DFT results

According to DD-r²SCAN, the Ni<sub>La</sub> defect in hexagonal La<sub>2</sub>O<sub>3</sub> (net spin 3 μB at charge 0 and 2 μB at charge -1) (remark: the host also self-traps holes; such barriers missed their lab check, and real ones can be far lower) has a Marcus capture barrier (hole capture at charge -1) of 0.07 eV.
At the RPBE on r²SCAN geometries level, Hf diffusion via vacancies in Ru<sub>2</sub>Al<sub>3</sub> (space group I4/mmm) (on Al's site, paired with a vacancy of Al) (remark: not checked against measurements; a lower, disordered structure isn't counted) shows a solute-vacancy binding energy (positive if they attract) of 0.01 eV.
At the RPBE//r²SCAN+rVV10 level, initially bare Al(100), after adsorbing 3.1 S per nm² (1.27 nm² cell) (remark: a rebuilt layer, which a real surface needn't reach; r2SCAN+rVV10 missed its lab check on level shifts) shows a work function of 4.43 eV and a change in work function from the unmodified surface of 0.19 eV.
According to r²SCAN on r²SCAN+rVV10 geometries, the reaction Si-Si + NH3 → Si-NH2 + H-Si of one molecule with one Si-Si bond in silicon-rich a-SiN:H ([H] = 13 at.%, cell composition Si<sub>52</sub>N<sub>56</sub>H<sub>16</sub>) (at one 2.43 Å bond picked for a low transition state, with the attacked Si bonded to 3 N and 1 Si, and the leaving Si to 1 H, 2 N and 1 Si at angles of 106°, 110° and 117° to the bond) (remark: not checked against measurements; the glass is a bond-switching model) has an energy of the molecule beside the bond before it reacts (relative to the free gas and the empty glass) of -0.11 eV.
According to ωB97M-V/SMD//B3LYP-D4 with no outer waters and a literature proton hydration energy, the aqueous equilibrium [CeCl2(H2O)6]²⁺ ⇌ [CeCl2(OH)(H2O)4]⁺ + H2O + H⁺ (remark: this method missed its lab check; the method's mean absolute error on like measurements is 4.1 log units) has a pKa at 25 °C of -7.3 and a standard Gibbs energy of reaction at 25 °C of -41.6 kJ/mol.
At the PBEsol ΔSCF on r²SCAN+rVV10 geometries level, a surface Hf atom (bonded to 6 O, and to F of the adsorbate; 1.3 Å below the adsorbate-free surface's top heavy atom; one of 4 alike) beside the adsorbed product of the step WF6 → WF5* + F* on bare monoclinic HfO2(-111) (coverage 0.76 per nm²) (remark: its lab check passed, but had no case like this; the product may have lower forms; less sure for a transition metal in a compound) shows a core-level Hf 4f7/2 binding-energy shift (relative to the substrate's own line) of 0.17 eV.
At the rev-vdW-DF2 level, hydrogen transfer from cyclo[CH(SiH)CHCHCHCH]* to the mixed Si–Ti-terminated C54-TiSi<sub>2</sub>(131) surface (axes a < b < c), giving cyclo[CH(Si)CHCHCHCH]* + H* shows a Si-H distance in the transition state (breaking bond) of 2.16 Å, a magnitude of the transition state's imaginary frequency (rigid slab) of 589 cm-1, a net Bader charge on the adsorbate in the transition state of -0.66 e and a zero-point correction to the forward barrier of -0.06 eV.
According to r²SCAN+rVV10 with HSE06 band edges, interstitial Pd in 3R-MoS2 (space group R3m) (in the growth that favours it most, with chemical potentials relative to the elements of -0.01 eV for Pd) (remark: not converged with the cell's size; a lower state may be missing; not checked against measurements) has a formation energy with Fermi level at valence band top (charge +1) of 1.34 eV.
According to TASK, O-vacancy defect near the interface of an amorphous La<sub>2</sub>O<sub>3</sub> film on amorphous SiO<sub>2</sub> (0.5 Å into the amorphous La2O3 from interface 1) (remark: one site in one model; a metastable level in HSE06; a nearby site is lower; a lower state of another sort isn't counted; includes a wider rearrangement of the stack; a lower structure may be missing; the same calculation in HSE06 missed its lab check) has a transition level above valence band of amorphous La2O3 (+2/+1) of 3.46 eV.
At the HSE06 on r²SCAN geometries level, an O atom (bonded to 2 In and 2 Ga at 1.84 to 2.26 Å) in amorphous oxide with a metal composition of In:Ga:Zn = 3:2:1 (defect-free, quenched sample 3) (remark: such values missed their lab check; a learned potential made the glass) shows a quadrupole coupling C_Q of ¹⁷O of -2.16 MHz.
According to HSE06 on r²SCAN geometries, an O atom (bonded to 2 Ga and 1 Zn at 1.81 to 2.27 Å) in a-GaZnO (Ga:Zn = 5:1) (defect-free, quenched sample 7) (remark: such values missed their lab check; a learned potential made the glass; the sign means little, as η is near 1) has a quadrupole coupling C_Q of ¹⁷O of -4.81 MHz.
At the r2SCAN meta-GGA level, an O atom (bonded to 1 In and 2 Ga at 1.84 to 2.15 Å) in amorphous oxide with a metal composition of In:Ga:Zn = 1:4:1 (defect-free, quenched sample 8) (remark: such values missed their lab check; a learned potential made the glass) shows a quadrupole coupling C_Q of ¹⁷O of 6.36 MHz and a field-gradient asymmetry η of 0.51.
According to r²SCAN on HSE06 geometries, a nearest-neighbor Al<sub>Si</sub>–Al<sub>Si</sub> pair in 4H-SiC (space group P6<sub>3</sub>mc) (4H polytype, charge 0, spin 1, on the quasi-cubic site of Si and the quasi-cubic site of Si, about Cs symmetry, nucleus: Si with 4 C at 1.86 to 1.90 Å, 3.75 Å from the atom with the most spin) (remark: the ground state is unsure; probably depends on the cell's size) has a net spin on the atom (in its Voronoi cell) of 0.004 electrons.
According to LAK on r²SCAN geometries, a Zn atom (bonded to 4 O; 3.60 Å from the defect) at interstitial H (charge +1; as a hydroxyl; nearest metals Zn at 2.3 Å, Zn at 2.3 Å, Zn at 2.6 Å, Zn at 2.9 Å and In at 3.0 Å) in a-InZnO (In:Zn = 1:1) (remark: such values missed their lab check; a learned potential made the glass) has a quadrupole coupling C_Q of ⁶⁷Zn of 27.0 MHz.
At the r²SCAN+rVV10 level, a 4-atom cobalt cluster on the α-cristobalite SiO<sub>2</sub>(101) surface functionalized with 4.9 NH<sub>2</sub> groups per nm² (lowest flat-lying form) (remark: may include a change of the surface itself; the surface is metastable, as it has a lower form; the flat form isn't level) shows a shortest Co-Co distance within the cluster of 2.15 Å, a shortest distance to a surface N atom of 1.94 Å, a net Bader charge on the cluster of 0.24 e, a net Hirshfeld spin moment on the cluster of 6.2 μB and an adhesion energy against the free cluster frozen in this shape (positive if bound) of 2.06 eV.
At the PW6B95-D3(BJ)//ωB97X-D3(BJ) level, the gas-phase reaction GeClF<sub>3</sub> + HF → GeF<sub>4</sub> + HCl (remark: the same calculation in ωB97M-V missed its lab check on activation energies) shows an activation enthalpy at 298 K (from separated reactants, singlet path) of 90.4 kJ/mol.
According to r2SCAN meta-GGA, an O vacancy near the interface of SiO<sub>2</sub> deposited on the polar faces of Al<sub>0.25</sub>Ga<sub>0.75</sub>N (3.6 Å into the amorphous SiO2 from interface 1, the metal face, (0001), of Al0.25Ga0.75N against SiO2, at a site bonded to 2 Si) (remark: one site in one model; shallow levels aren't counted) has a stable charge with the Fermi level at the VBM of Al0.25Ga0.75N of 2 e and a stable charge with the Fermi level at the CBM of Al0.25Ga0.75N of 0.00 e.
According to optB88-vdW on rev-vdW-DF2 geometries, an ordered monolayer of the sulfonic acid C4H10O3S (R-SO3H → RSO3* + H*, R = butyl, H* on a surface anion) on unmodified RuO<sub>2</sub> (110) surface (remark: this kind of calculation missed its lab check; r2SCAN+rVV10's magnetism here may be an artefact; at one density or more, not every molecule is bonded to the surface; at one density or more, without spin, though the layer may be magnetic) has a packing density with the lowest energy per molecule (out of 2.55, 3.4 and 5.1) of 2.55 molecules/nm².
According to r²SCAN+rVV10, the reaction P=O + H2 → P(H)-OH of one molecule with one P=O bond in BPSG dielectric containing three boron and two phosphorus atoms per 14 silicon atoms (represented by Si<sub>28</sub>B<sub>6</sub>P<sub>4</sub>O<sub>75</sub>) (at one 1.45 Å bond picked as typical, with the attacked P bonded to O at 1.45, O at 1.56, O at 1.56 and O at 1.58 Å, and the double bond's O to 1 P, before the molecule comes) (remark: the glass is a bond-switching model) has a Bader charge of the attacked P of 3.77 e and a Bader charge of the double bond's O of -1.47 e.
According to HSE06 at r²SCAN's lattice, a nearest-neighbor C<sub>Al</sub>–C<sub>Al</sub> pair in alpha-Al<sub>2</sub>O<sub>3</sub> (charge -2, Ci symmetry) has a bond length C-C (at the defect) of 1.303 Å.
According to r²SCAN with HSE06 band edges, the Gd<sub>W</sub> defect in WO<sub>3</sub> (space group P2<sub>1</sub>/c) (remark: the host's gap is unsure; the carriers probably lie mostly on the host's atoms; 4f levels left out) has a transition level above valence band (-1/-3) of 1.51 eV and a transition level below conduction band (-1/-3) of 1.59 eV.
According to r2SCAN meta-GGA, the Sn<sub>Si</sub> defect in NbSi<sub>2</sub> (space group P6<sub>2</sub>22) (remark: not checked against measurements) has a solution energy (against bulk Sn and bulk Si) of 1.45 eV.
According to PBE0-D3(BJ)//ωB97X-D3(BJ), the product complex of the vapor-phase ligand redistribution Al(C<sub>2</sub>H<sub>5</sub>)<sub>3</sub> + SiCl(CH<sub>3</sub>)<sub>3</sub> → Al(C<sub>2</sub>H<sub>5</sub>)<sub>2</sub>Cl + Si(CH<sub>2</sub>CH<sub>3</sub>)(CH<sub>3</sub>)<sub>3</sub> (singlet) (remark: not checked against measurements) has an enthalpy at 298 K relative to the separated reactants of -98.3 kJ/mol.
At the DFT (PBEsol) level, diffusion of the N vacancy along the Σ5 (210)[001] symmetric tilt grain boundary in rock-salt TiN (remark: not checked against measurements) shows a migration barrier (along [001]) of 2.50 eV, a migration barrier (along [1-20]) of 2.67 eV, a migration barrier in the easiest direction minus the bulk's of -1.21 eV and a migration barrier in the easiest direction minus the bulk's, plus the segregation energy of -1.23 eV.
According to r2SCAN meta-GGA, substitutional Ru on Al sites at the Al<sub>3</sub>Sc(111)/TaN(0001) interface (WC-type TaN, N-terminated) (substituting on the most open Al site, one solute atom per 0.87 nm², matched at 1:4 surface cells, rotated by 0°, TaN strained by -1.6% and -1.6%) (remark: not checked against measurements; an idealized interface, with no sites tried inside the TaN) has a segregation energy from a substitutional site in bulk Al3Sc (negative if bound) of -0.22 eV.
According to r²SCAN+rVV10 with HSE06 band edges, the B<sub>Se</sub> defect in MgZnSe<sub>2</sub> (space group P-4m2) (an ordered alloy) has a zero phonon line (hole capture at charge -1) of 1.47 eV, a relaxation energy (hole capture at charge -1) of 0.48 eV, a mean phonon energy (hole capture at charge -1) of 34 meV, a lower bound on the Huang Rhys factor (hole capture at charge -1) of 14.1, a classical barrier to nonradiative capture (hole capture at charge -1) of 0.50 eV and an emission width at 300 K (hole capture at charge -1) of 0.40 eV.
According to TASK on r²SCAN geometries, AlSb (F-43m) with Cd on 3.12% of the Al sites (5.4×10²⁰ cm⁻³) (periodic array of neutral dopants, at the undoped r2SCAN+rVV10 lattice, no spin-orbit coupling) (remark: not checked against measurements) has a Fermi level below the valence band edge (undoped host with as many holes in rigid bands) of 0.181 eV and a density of states at the Fermi level (undoped host with as many holes in rigid bands) of 4.5e+21 per eV per cm³.
According to r2SCAN meta-GGA, a nearest-neighbor F<sub>i</sub>–Mg<sub>Ga</sub> pair in hexagonal GaN (charge 0, Cs symmetry, local vibrational mode: the 6th highest of 6, in a phonon gap) (remark: its lab check passed, but had no case like this) has an isotope shift of the harmonic wavenumber (²⁶Mg in place of ²⁴Mg at the defect's Mg) of -5.8 cm-1.
At the rev-vdW-DF2 level, an antiparallel bilayer of H-WTe2 on SnS2 in AbC AcA stacking (sites lettered from the bottom, anions in capitals, strained to a common lattice) (remark: not checked against measurements; rough, as the gap is nearly or fully closed) shows a valence band maximum relative to the vacuum above of -5.017 eV and a conduction band minimum relative to the vacuum above of -4.924 eV.
At the LAK ΔSCF on r²SCAN geometries level, an O atom (neighbours In at 2.12 Å (which has 5 O), In at 2.12 Å (6 O), In at 2.18 Å (6 O), Zn at 2.32 Å (5 O)) in a-InZnO (In:Zn = 5:1) (defect-free, quenched sample 7) (remark: not checked against measurements; a learned potential made the glass) shows a core-level O 1s binding-energy shift (relative to its element's mean in the defect-free film) of -0.28 eV.
At the r2SCAN meta-GGA level, B_Si at the coincidence-site interface between C54 TiSi<sub>2</sub>(001) and wz-AlN(000-1) terminated by N (substituting for Si 3.2 Å from the interface plane, one solute atom per 0.79 nm², matched at 4:9 surface cells, rotated by 0.1°, AlN strained by 2.5% and 1.9%, with a the shortest axis and c the longest) (remark: not checked against measurements; an idealized interface, with no sites tried inside the AlN; a lower, rearranged form isn't counted) shows a segregation energy from a substitutional site in bulk TiSi2 (negative if bound) of -0.96 eV.
At the LAK on r²SCAN geometries level, 4H-SiC (P63mc) with Se on 1.56% of the Si sites (7.6×10²⁰ cm⁻³) (periodic array of neutral dopants, site beside 4 C (quasi-cubic), at the undoped r2SCAN lattice, site symmetry 3m, no spin-orbit coupling) (remark: not checked against measurements; another form is close in energy, and other methods may prefer it; other states lie between the host-like edges) shows a calculated gap between the doped cell's filled and empty bands (at the sampled k-points) of 0.621 eV.